Within r2SCAN, ZrO₂ in Pbca, No. 61 is found to have a maximum phonon frequency ω_max at the Gamma point (no NAC) of 791 cm-1, a Raman efficiency of the most intense line between 120 and 400 cm⁻¹ of 58.4 10⁻⁹ per cm and steradian, an integrated intensity of the strongest Raman peak between 120 and 400 cm⁻¹ relative to the whole spectrum of 6 % and a combined scattering efficiency of all Raman peaks from 120 to 400 cm⁻¹ (longitudinal optical phonons omitted) of 378.5 10⁻⁹ per cm and steradian. Measurements on ZrO2 (monoclinic, P21/c) find a highest zone-centre phonon of 757 cm⁻¹ (highest Raman-active mode, Raman spectroscopy).